First-principles data

(101)-oriented α-cristobalite SiO2 with a single-silanol surface concentration of 4.9 × 10¹⁴ cm⁻², Sb atom (in C6H18ClSb2Si2; bonded to 2 Si and Sb) of the adsorbed product of the step O-SbCl2* + Sb(SiMe3)3 → O-SbCl(Sb(SiMe3)2)* + SiMe3Cl (earlier: SbCl3 binds at O-H and loses Cl as HCl), surface coverage 0.61 nm⁻² / r²SCAN ΔSCF on r²SCAN+rVV10 geometries (remark: not checked against measurements; the product may have lower forms; less sure, as electrons probably drifted into a level that the hole pulls down) / core-level Sb 3d5/2 binding-energy shift (relative to Sb bonded to 3 Si in gaseous Sb(SiMe3)3) 0.29 eV / final-state (screening) part of the Sb 3d5/2 shift (relative to Sb bonded to 3 Si in gaseous Sb(SiMe3)3) -0.75 eV